Within rMS-RPBEl, Sc2PdCu (space group P4/mmm) is found to have a formation energy of -0.61 eV/atom.
Within GGA-PBEsol, orthorhombic PbGe (space group Imm2) is found to have a lowest optical phonon at the zone centre (negative if imaginary) of 11.09 cm⁻¹.
MgPtAl5 (space group P4/mmm) was studied in r2SCAN-L, where its volume equals 17.1 Å³/atom.
orthorhombic SnHf<sub>2</sub> (space group Cmmm) (-1% biaxial strain in the (100) plane) was studied in HSE, where its density of states within about 0.2 eV of the Fermi level equals 0.471 states/eV per atom, its energy relative to the unstrained cell equals 2.061 meV/atom and its mean in-plane stress, positive in tension equals -1.540 GPa.
tetragonal Al<sub>4</sub>Hf<sub>2</sub>La (space group I4/mmm) (on the lattice of LaNb2Al4) was studied in HSE, where its calculated band gap equals 0.00 eV.
rhombohedral Al<sub>4</sub>In<sub>3</sub>P<sub>3</sub>As<sub>4</sub> (space group R3m) was studied in PET-OMAD-S (machine-learned potential), where its bulk modulus equals 66 GPa.
LaTaC2 (space group R-3m) was studied in GGA-PBEsol, where its elastic Debye temperature equals 473.5 K.
orthorhombic Zn<sub>2</sub>Ni<sub>3</sub>La (space group Cmmm) was studied in r²SCAN, where its formation energy equals -0.33 eV/atom.
rhombohedral Sn<sub>2</sub>RbCsO<sub>3</sub> (space group R-3m) (-1.6% biaxial strain in the (10-10) plane) was studied in GGA-PBEsol (remark: without LO-TO splitting), where its highest zone-center phonon frequency equals 680 cm-1.
cubic RuTaAs (space group F-43m) (-1.5% biaxial strain in the (111) plane) was studied in PBEsol on HSE06 bands + SOC, where its electron mobility at 300 K (mean over directions) equals 536.9 cm²/(V s), its electron mobility at 300 K (in the strained plane, on average) equals 535.7 cm²/(V s), its electron mobility at 300 K (normal to the strained plane) equals 539.2 cm²/(V s), its hole mobility at 300 K (mean over directions) equals 181.0 cm²/(V s), its hole mobility at 300 K (in the strained plane, on average) equals 184.0 cm²/(V s) and its hole mobility at 300 K (normal to the strained plane) equals 174.9 cm²/(V s).
Within DD-PBE0, orthorhombic GeHfO<sub>4</sub> (space group Cmmm) is found to have a calculated smallest direct gap of 3.762 eV.
Within mBJ, rhombohedral Cd<sub>3</sub>SrC<sub>4</sub>N<sub>8</sub> (space group R-3m) is found to have a calculated band gap of 3.85 eV.